Computed values

formula & symmetry & theory & volume [A^3/atom] \\
\hline
Fe3Ni5 & #65 & r²SCAN & 11.0 \\
CaZnO2 & #62 & MACE-MPA-0 (machine-learned potential) & 12.4 \\